{"formula": "tetragonal Ba3Mg4Sr", "sg": "P4/mmm", "xc": "r²SCAN-L", "remark": "doubtful: it includes the strain energy of another functional's geometry", "E_form [eV atom⁻¹]": -0.06}
{"formula": "tetragonal CFe2SnW", "sg": "P4/mmm", "xc": "WC", "remark": "doubtful: it includes the strain energy of another functional's geometry", "E_form [eV atom⁻¹]": 0.12}